compound	symmetry	case	theory	remark	substitution energy E_sub [eV]
ζ′-SnAu5	-	Mo_Sn, 1 in 4	r²SCAN	-	1.74
stibnite Sb2S3	Pnma	Pt substituting for Sb (3-fold site), 1 in 16	HSE	doubtful: it includes the strain energy of another functional's geometry	0.97
AlCuTe2	I-42d	Ni_Cu, 1 in 8	HSE	doubtful: it includes the strain energy of another functional's geometry	0.04
In2AgNb	P4/mmm	Li_Ag, 1 in 8	SevenNet-l3i5 (machine-learned potential)	-	-0.83
AuAgS2	P-1	Cu_Ag, 1 in 9	GGA-PBEsol	-	0.01
Ti3Al	P63/mmc	Pd substituting for Al, 1 in 6	r2SCAN+rVV10	-	0.69
In3CuPd4	P4/mmm	Pt_Pd (8-fold site), 1 in 16	GGA-PBEsol	-	0.24
Ge2Sb4Se3Te5	Cm	As substituting for Te (site 5 of 5), 1 in 15	HSE	doubtful: it includes the strain energy of another functional's geometry	0.32